First-principles data

crystal & symmetry & system & functional & remark & common logarithm of the vacancy content per matrix atom that puts half of the B in B–vacancy complexes at 100 °C & common logarithm of the vacancy content per matrix atom that puts half of the B in B–vacancy complexes at 400 °C & common logarithm of the vacancy content per matrix atom that puts half of the B in B–vacancy complexes at 800 °C \\
\hline
PtAl2 & Fm-3m & B trapped at a vacancy of Pt & PBEsol on rescaled r²SCAN geometries & not checked against measurements; the lowest interstitial has a host atom off its site, which may take a high barrier to reach; in the undisturbed crystal it would dissolve less, bind to vacancies much more strongly and perhaps move faster & -30.0 & -16.5 & -10.2 \\